{"formula": "PdRbTeO6", "sg": "No. 149", "xc": "r²SCAN", "ρλ along the worst axis [×10⁻¹⁶ Ω m²]": 626, "degree of transport spin polarisation [%]": -100}